DFT results

* HNEt2 adsorbed on α-quartz SiO2(0001) with 9.7 geminal silanols per nm², coverage 0.70 per nm², intact: RPBE-D3//r2SCAN+rVV10 (remark: the same calculation in r2SCAN+rVV10 missed its lab check; at best metastable, as a reacted form is lower in r2SCAN+rVV10) adsorption energy (negative if bound) -0.72 eV